Cleavage fracture on a (111) plane decorated with Ca_Cu substitutional defects in Cu (Fm-3m) (calcium sheet concentration 4.52/nm², equivalent to 1 in every 4 primitive planar cells, neutral supercell, split at an interlayer distance of 2.06 Å) was studied in PBEsol on rescaled r2SCAN geometries (remark: not checked against measurements), where its ideal work of separation to form two relaxed surfaces equals 1.387 J/m2.

Within r2SCAN+rVV10 on r2SCAN geometries, cleavage fracture on a (111) plane decorated with As_Al substitutional defects in Al (Fm-3m) (arsenic sheet concentration 3.63/nm², equivalent to 1 in every 4 primitive planar cells, neutral supercell, split at an interlayer distance of 2.30 Å) (remark: not checked against measurements) is found to have an ideal work of separation to form two relaxed surfaces of 1.724 J/m2.